- Nb-Ga-Sn compound Nb₁₀Ga₃Sn₃ in P1, #1, neutral point defect Va_Ga (next to 2 Ga and 8 Nb), 32-atom cell: r2SCAN mean outward shift of the defect site's first shell of neighbours -0.072 Å, largest shift of a host atom 0.119 Å
- ytterbium iron germanide (YbFe₄Ge₂) in P4₂/mnm, #136, (1 0 0)-oriented surface, 10.6 Å film: HSE03 (remark: doubtful: it includes the strain energy of another functional's geometry) surface energy 1.4 J/m2
- Sc4ZrRh5 in P4/mmm, Nb substituting for Zr, 1 in 4: r2SCAN density of states within about 0.4 eV of the Fermi level 0.578 states/eV per atom
- Ge2Si10H3, sheet: LDA electron affinity 4.0 eV
- Fe in Fm3̄m, #225, (1 1 1)-oriented surface, 11.8 Å film: rMS-RPBEl (remark: doubtful) surface energy 2.3 J/m2; vs measured: Fe (bcc, Im-3m): mean surface energy 2.1 J/m²
- La2PdO2 in I4/mmm: HISS theoretical gap between filled and empty levels 0.097 eV
- Y2PdGe in P21/m, (010) surface, 12.8 Å film: r2SCAN surface energy 1.3 J/m2
- indium gallium phosphide (InGa₆P₇) in R3m, #160, point defect Pb_Ga (site 1 of 6), 1 in 18: LDA (remark: doubtful) net spin moment of the cell 0.087 μB, largest spin moment on one atom 0.009 μB
- Ruddlesden–Popper Sr₃Ti₂O₇, point defect Hf_Sr (9-fold site), 16.7% Hf: r2SCAN lattice constant a 3.905 Å, lattice constant c 20.26 Å, change in volume per atom -0.263 %
- AlB2-type MgB₂, point defect Zr_Mg, 6.25% Zr: r2SCAN density of states within about 0.4 eV of the Fermi level 0.198 states/eV per atom
- α-GeSe, point defect Co_Ge, 1 in 16: r2SCAN+rVV10 lattice constant a 11.01 Å, lattice constant b 3.798 Å, lattice constant c 4.543 Å, mean distance from the doped site to its 3 nearest neighbours 2.359 Å, change in volume per atom -0.203 %
- Ti5Cu in Cmmm: r2SCAN lattice constant a 4.023 Å, lattice constant b 11.97 Å, lattice constant c 4.030 Å, density 5.184 g/cm³, mean distance to the nearest neighbour 2.811 Å, shortest distance between two atoms 2.807 Å